First-principles data

We ran HSE06 on substitutional W in diamond cubic silicon (charge -1, spin 1/2, about D2d symmetry, nucleus: Si with 4 Si at 2.35 to 2.36 Å, 7.71 Å from the atom with the most spin, mean of 4 alike) (remark: the isotropic part lacks core polarization) and found that its ²⁹Si HFC Axx (principal value of smallest magnitude) is -2.22 MHz, its intermediate-magnitude principal value of the ²⁹Si hyperfine tensor is -2.36 MHz and its largest-magnitude principal value of the ²⁹Si hyperfine tensor is -2.73 MHz.
We ran HSE06 on the B–P complex (B_C–P_C) in 4H-silicon carbide (4H polytype, charge +1, spin 1/2, on the quasi-cubic site of C and the quasi-cubic site of C, about C1 symmetry, nucleus: Si with 2 C at 1.84 to 1.85 Å, 1 B at 1.93 Å and 1 P at 2.17 Å, 1.93 Å from the atom with the most spin) (remark: the isotropic part lacks core polarization) and found that its ²⁹Si HFC Axx (principal value of smallest magnitude) is -12.2 MHz, its intermediate-magnitude principal value of the ²⁹Si hyperfine tensor is -14.4 MHz and its largest-magnitude principal value of the ²⁹Si hyperfine tensor is -40.6 MHz.